DFT results

Task: estimate the DFT-PBE result for Co2FeIn in P4/mmm.
Answer: density 8.925 g/cm³, mean distance to the nearest neighbour 2.539 Å, lattice constant a 2.970 Å, lattice constant c 6.085 Å and mean distance from the In site to its 8 nearest neighbours 2.717 Å

Q: What does DFT-PBEsol give for NbV₄Mo in F4̄3m, #216?
A: The density is 7.596 g/cm³, the mean distance to the nearest neighbour is 2.617 Å, the lattice constant a is 7.002 Å and the mean distance from the Nb site to its 16 nearest neighbours is 2.935 Å.